Calculated properties

Compound, Symmetry, System, Functional, Remark, Result, experiment
PbGeSe2, "P4/nmm, No. 129", lattice fixed to that of PbSnSe2, HSEsol, -, theoretical minimum direct energy gap 0.725 eV, -
SbSeI, C2/m, -, r²SCAN+D3(BJ), -, lattice parameter a 7.133 Å; unit cell dimension b 4.119 Å; lattice parameter c 13.62 Å; ρ_calc 5.521 g/cm^3; mean NN distance 2.921 Å; average nearest-neighbor distance around I (CN = 3) 3.176 Å, SbSeI (Pnma): density 5.8 g/cm³ (single crystal)
SrPtAl2, "R-3m, No. 166", -, DFT-r2SCAN, -, cell volume per atom 23.0 Å³ per atom, -
InGa4As2P3, "R3m, No. 160", -, DFT (LDA), -, enthalpy of formation -0.32 eV/atom, -
Cu3Ni4Ge2, "P-3m1, No. 164", -, DFT (LDA), doubtful: it includes the strain energy of another functional's geometry, enthalpy of formation -0.19 eV/atom, -
RbAuTeSe2, "C2/c, No. 15", -, DFT-r2SCAN, -, cell volume per atom 33.0 Å³ per atom, -
CdGa4P4Se, "R3m, No. 160", -, PET-OMat-S+D3(BJ) (machine-learned potential), -, Hill-averaged shear modulus GH 21.66 GPa; modulus of elasticity (Hill average) 59.19 GPa; stiffness matrix element C11 127.7 GPa; stiffness matrix element C12 47.15 GPa; stiffness matrix element C13 40.71 GPa; stiffness matrix element C33 151.5 GPa, -
YAgSe2, "Pmm2, No. 25", -, DFT-PBEsol, -, enthalpy of formation -1.15 eV/atom, -